{"compound": "InAlP2", "space_group": "I-42d", "system": "Si on P's site", "method": "the study of a defect (r2SCAN+rVV10, along one configuration coordinate)", "room-temperature width of the acceptor's emission band [eV]": 0.24, "defect's Huang-Rhys factor": 4.4}